{"formula": "W3Te5Se", "sg": "Cm", "xc": "optB88-vdW", "lowest optical phonon at the zone centre (negative if imaginary) [cm⁻¹]": 41.59}
{"formula": "AlIrRuTa", "sg": "Pmmm", "xc": "rMS-RPBEl", "density of states within about 0.2 eV of the Fermi level [states/eV per atom]": 0.464, "mean Fermi velocity [10⁵ m/s]": 4.963}
{"formula": "RbCsTe", "sg": "P4/nmm", "case": "+1.5% biaxial strain in the (001) plane", "xc": "PBEsol+D3(BJ)-ATM", "energy relative to the unstrained cell [meV/atom]": 1.436, "mean in-plane stress, positive in tension [GPa]": 0.306}
{"formula": "In2MgGeN4", "sg": "I-42m", "case": "-1% biaxial strain in the (100) plane", "xc": "HSE06", "theoretical smallest direct gap [eV]": 1.998, "energy relative to the unstrained cell [meV/atom]": 1.712, "mean in-plane stress, positive in tension [GPa]": -2.054}
{"formula": "Al2CaO4", "sg": "P6_322", "xc": "MACE-MPA-0 (machine-learned potential)", "formation energy [eV per atom]": -3.09, "expt.": "Al2CaO4 (orthorhombic): formation enthalpy = -2326 kJ/mol"}
{"formula": "Hf2LaBaO5", "sg": "P4/mmm", "xc": "PBEsol", "formation energy [eV per atom]": -3.10}
{"formula": "AuPO4", "sg": "I-4", "xc": "optB88-vdW", "theoretical band gap [eV]": 1.51}
{"formula": "GaInNb4Hf4", "sg": "Cmmm", "xc": "r2SCAN", "density [g/cm³]": 10.77, "mean distance to the nearest neighbour [Å]": 2.914, "lattice constant a [Å]": 4.832, "lattice constant b [Å]": 16.78, "lattice constant c [Å]": 4.831, "mean distance from the Ga site to its 8 nearest neighbours [Å]": 2.979}
{"formula": "SnSiSe3", "sg": "R-3", "xc": "LDA", "bulk modulus [GPa]": 43}
{"formula": "InTi2HfB", "sg": "P4/mmm", "xc": "BEEF-vdW", "bulk modulus [GPa]": 124}
{"formula": "Ti2TaHfN4", "sg": "Pmm2", "xc": "PBEsol", "theoretical band gap [eV]": 0.00}
{"formula": "B7N4P3", "sg": "I-4m2", "xc": "r2SCAN", "remark": "doubtful", "electron effective mass [electron masses]": 0.77}
{"formula": "SnHgNa2Cl6", "sg": "R3", "xc": "HSE06", "lowest optical phonon at the zone centre (negative if imaginary) [cm⁻¹]": 44.06}
{"formula": "HgCs2Cl", "sg": "Cmcm", "xc": "BEEF-vdW", "volume [Å³ per atom]": 52.1}
{"formula": "GaInCa2P2", "sg": "P4mm", "case": "at 3 GPa", "xc": "r2SCAN", "remark": "without LO-TO splitting", "highest zone-center phonon [cm⁻¹]": 383}
{"formula": "C54 Al2Ru", "xc": "PBEsol", "volume [Å³ per atom]": 13.7}